When rutile MgF$_2$ (space group P4$_2$/mnm, tetragonal) (-1% biaxial strain in the (001) plane) is calculated with r2SCAN, the out-of-plane strain ε$_⊥$ for the (001) orientation is 0.650 %.
When Hf3Ga2 (space group P4/mbm) (+1% biaxial strain in the (001) plane) is calculated with r2SCAN, the out-of-plane strain ε$_⊥$ for the (001) orientation is -1.644 %.
When Rh$_8$Ru (space group I4/mmm, tetragonal) (-2% biaxial strain in the (001) plane) is calculated with r2SCAN, the out-of-plane strain ε$_⊥$ for the (001) orientation is 1.790 %.
We ran PBEsol on EuCo₄P₃ (space group P4/mmm, tetragonal) (-1% biaxial strain in the (001) plane) and found that its out-of-plane strain ε$_⊥$ for the (001) orientation is 1.387 %.